- TiRu6Si5 (Cmmm), uniaxial strain ∥ [010]: +1%, transverse dimensions constant: r2SCAN average nearest-neighbor distance 2.526 Å, shortest Ru–X distance (X in the first shell) 2.511 Å, distance from Ru to its farthest first-shell neighbor 3.032 Å